Calculated properties

r²SCAN+rVV10 gives rhombohedral (CO$_{2}$)$_{5}$(BCl$_{3}$) in R3 a volume of 18.0 Å³ per atom.
r²SCAN predicts that tetragonal LaZr$_{2}$VO$_{8}$ in I$\bar{4}$2m has a net magnetic moment of 0.00 μB per atom.
r²SCAN predicts that an orthorhombic Zr$_{8}$ZnAl$_{5}$(0 1 1) slab in Cmmm has a surface energy of 2.02 J/m².
r²SCAN+rVV10 gives hexagonal La$_{3}$WO$_{6}$Cl$_{3}$ in P6$_{3}$/m a bulk modulus of 105 GPa.
r²SCAN gives a trigonal Hf$_{3}$Hg$_{4}$B$_{4}$(0001) slab in P$\bar{3}$m1 a work function of 4.58 eV.
r²SCAN+rVV10, against HSE06's band edges predicts that the Cd$_{In}$ defect in monoclinic BeIn$_{2}$S$_{4}$ in Pc has a defect's acceptor level, above the valence-band top of 0.72 eV, a defect's deepest level, from the nearer band edge of 0.72 eV, a peak energy of the acceptor's emission of 1.61 eV and a defect's classical barrier to capture of 1.16 eV.
r²SCAN gives the (132) surface of Mg5Pd6Si in Cmmm a work function of 4.22 eV.
r²SCAN gives an isolated Cu impurity in orthorhombic CrMnB$_{8}$ in P2$_{1}$2$_{1}$2 a heat of solution of Cu of 2.54 eV, a heat of solution of Cu at saturation of 2.54 eV, a change of volume by one atom of Cu of 7.4 Å³ and an excess of the heat at saturation over that from the element of 0.00 eV.
r²SCAN gives the (010) surface of Ta17SbN30 in Amm2 a surface energy of 1.39 J/m².
r²SCAN gives monoclinic TcAlGe in C2/c a formation energy of -0.38 eV per atom.
r²SCAN+D4 predicts that monoclinic VTeO$_{4}$Cl in P2$_{1}$ has a formation energy of -1.74 eV per atom.
r²SCAN predicts that orthorhombic scandium digermanide in Fddd has a shear modulus of 53 GPa and a Young's modulus of 132 GPa.
HSE06 predicts that tetragonal ordered Ga$_{0.5}$Al$_{0.5}$Sb in I$\bar{4}$2d has a formation energy of -0.27 eV per atom.
r²SCAN predicts that trigonal Cs$_{4}$La$_{7}$Th$_{5}$Ge$_{10}$Se$_{14}$ in P3m1 has a volume of 30.9 Å³ per atom.
r²SCAN gives monoclinic Nb$_{35}$ReN$_{18}$ in Cm a shear modulus of 133 GPa and a Young's modulus of 343 GPa.
HSE06 gives monoclinic Ba$_{4}$Sr$_{2}$C$_{9}$ in C2/m a calculated band gap of 0.85 eV.
r²SCAN+rVV10 gives orthorhombic CsCu$_{2}$VS$_{4}$ in Ama2 a net magnetic moment of 0.00 μB per atom.
r²SCAN gives NaPa3P4 in R-3m a formation energy of -1.22 eV per atom.
HSE06 predicts that tetragonal NaAcOTe in P4/nmm has a calculated least direct gap of 3.25 eV and a calculated band gap with spin-orbit coupling of 2.84 eV.
r²SCAN+rVV10 gives monoclinic Cs$_{5}$RbPtTe$_{2}$ in Pm a formation energy of -0.85 eV per atom.
r²SCAN+U gives orthorhombic GdRhTiO$_{5}$ in Pbam a bulk modulus of 176 GPa.
r²SCAN+rVV10 gives rhombohedral Al$_{14}$Sb$_{17}$ in R3m a density of 4.39 g/cm³, an energy above competing phases of 39 meV/atom and a cohesive energy of 3.40 eV/atom.
r²SCAN predicts that an orthorhombic LaNbO$_{3}$(0 0 1) slab in Pnma has a surface energy of 0.94 J/m².
r²SCAN predicts that a cubic Li$_{6}$MgO$_{4}$(1 1 0) slab in Fd$\bar{3}$m (another cut) has a surface energy of 0.94 J/m².